DFT results

We ran DFT (r2SCAN) on the recoil ejection of Br from the surface of Br/Ge(100) at a coverage of 3.1 nm⁻² (substrate initially bare with p(2×2) buckled dimers) (topmost Br, bonded to 1 surface Ge atom, initial velocity along the outward normal, 1.28 nm² supercell, T = 0 K) and found that its d(Br–Ge) for the bond to the surface before the kick is 2.33 Å and its Bader partial charge on the recoil bromine atom before it is kicked is -0.44 e.